Calculated properties

When a neutral F monovacancy (next to 3 Li and 1 Mn) in Li2MnF5 (space group No. 15) (32-atom supercell, referenced to the pure elements) is calculated with DFT (r2SCAN), the formation energy E_f is 3.92 eV.
When a neutral Zr monovacancy in ZrTi2N3 (space group No. 164) (48-atom simulation cell) is calculated with DFT (PBEsol), the DOS within ~0.4 eV of E_F is 0.362 states/eV per atom.
When a Pt-for-Sn substitution in IrSn2 (space group No. 225) (1 in every 16 substituted) is calculated with DFT (r2SCAN), the DOS within ~0.4 eV of E_F is 0.427 states/eV per atom.
We ran DFT (PBEsol) on Cs2CaCl2IBr (space group Cmcm) and found that its conduction-band effective mass is 0.35 mₑ.
We ran SevenNet-0 (machine-learned potential) on Bi substituting for Te (site 3 of 7) in HgZn7SeTe7 (space group Pm) (1 in 14) and found that its substitutional energy is 0.99 eV.
When In substituting for Pt (site 1 of 2) in TiSn2Pt2Se10 (space group P3m1) (1 in 6) is calculated with hybrid DFT (HSE06) (remark: doubtful: it includes the strain energy of another functional's geometry), the substitutional energy is 0.40 eV.
We ran DFT (PBEsol) on the (11-20) facet of CdInPSe (space group No. 160) (slab thickness = 4.2 Å) and found that its E_surf is 0.42 J m⁻².
When MgZr2In (space group No. 139) is calculated with DFT (PBEsol), the θ_D^el is 290.9 K.
When an ultrathin sheet of 4H-AgI (space group No. 186) (1-layer slab) is calculated with HSE06+D3, the average nearest-neighbor distance ⟨d_NN⟩ is 2.875 Å, the thickness between the outermost atoms is 4.075 Å and the lattice constant a is 4.547 Å.
When a Se-for-Pt substitution in PtTe (space group No. 166) (1 in every 14 substituted) is calculated with r2SCAN+rVV10, the DOS within ~0.4 eV of E_F is 0.443 states/eV per atom.
When Pt8Ni (space group No. 139) is calculated with r2SCAN+rVV10 (remark: doubtful), the net spin moment is 0.31 Bohr magnetons per atom.
We ran hybrid DFT (HSE06) on IrRh3P8 (space group No. 1) and found that its average distance between Ir and its 6 nearest neighbours is 2.356 Å.
We ran DFT (r2SCAN) on a neutral Nb monovacancy (site 5 of 5) in TaNb14Mo (space group No. 123) (32-atom simulation cell) and found that its DOS within ~0.4 eV of E_F is 1.176 states/eV per atom.
When the (11-20) facet of SrCa3Cu4 (space group No. 156) (slab thickness = 8.3 Å) is calculated with hybrid DFT (HSE06), the vacuum work function is 2.93 eV.
When the (001) facet of Ti2Rh3 (space group No. 139) (slab thickness = 14.9 Å) is calculated with r2SCAN+rVV10 (remark: doubtful: it includes the strain energy of another functional's geometry), the E_surf is 2.02 J m⁻².
We ran r2SCAN0 on V2Si2O7 (space group No. 12) (remark: doubtful) and found that its calculated largest energy gap near the Fermi level is 4.152 eV.